{"compound": "As4Se4Br3Cl", "space_group": "Cm, #8", "method": "r2SCAN+D3(BJ)", "electron effective mass [m₀]": 0.39}
{"compound": "Cs4SSe", "space_group": "P4/mmm, #123", "method": "r2SCAN", "electron effective mass [m₀]": 0.35}
{"compound": "In2GaAl2As5", "space_group": "I-4m2", "method": "OFR2", "electron effective mass [m₀]": 0.06}
{"compound": "Ca4SnN4", "space_group": "P-1", "method": "TASK", "electron effective mass [m₀]": 0.39}
{"compound": "Cs4Sr4AsPBi2", "space_group": "I4mm, #107", "method": "r2SCAN+D3(BJ)+SOC", "electron effective mass [m₀]": 0.22}
{"compound": "KRbNaInF6", "space_group": "F-43m, #216", "method": "LDA+SOC", "electron effective mass [m₀]": 0.55}
{"compound": "CsRb2KF4", "space_group": "Imm2, #44", "method": "r2SCAN", "electron effective mass [m₀]": 0.58}
{"compound": "KN3", "space_group": "R-3m, #166", "method": "PBEsol", "electron effective mass [m₀]": 1.09}
{"compound": "BiAlF6", "space_group": "R-3, #148", "method": "GAM", "electron effective mass [m₀]": 0.96}
{"compound": "Fr3OBr", "space_group": "P63/mmc, #194", "method": "PBEsol", "electron effective mass [m₀]": 0.26}
{"compound": "Ba2MgP2", "space_group": "Cmc21, #36", "method": "r2SCAN", "electron effective mass [m₀]": 0.47}
{"compound": "Al2TeSBr2", "space_group": "P-1, #2", "method": "LDA", "remark": "doubtful", "electron effective mass [m₀]": 0.48}